Simulation summary

| Formula | Case | Method | Remark | Result |
|---|---|---|---|---|
| parallel MgBr₂-on-HfSe₂ heterobilayer sliding from the AbC AbC to the AbC BcA configuration | stacking written from the bottom layer up, anion sites capitalized, lattice mismatch fully accommodated by strain | r²SCAN+rVV10 | not checked against measurements | interlayer sliding barrier out of the AbC AbC stacking 15.88 meV per unit cell; interlayer sliding barrier per area (AbC AbC start) 1.287 meV/Å²; barrier for layer sliding away from the AbC BcA registry 8.05 meV per unit cell; maximum restoring shear stress for interlayer sliding away from AbC AbC stacking 273 MPa |
| an antiparallel bilayer of CdI2-type ZnCl2 on HfS2 sliding from AbC AcB to AbC BaC stacking | sites lettered from the bottom, anions in capitals, strained to a common lattice | r²SCAN+rVV10 | not checked against measurements | sliding energy barrier per unit cell out of AbC AcB stacking 15.01 meV per unit cell; energy barrier per unit area for interlayer sliding away from AbC AcB stacking 1.346 meV/Å²; sliding energy barrier per unit cell out of AbC BaC stacking 7.58 meV per unit cell |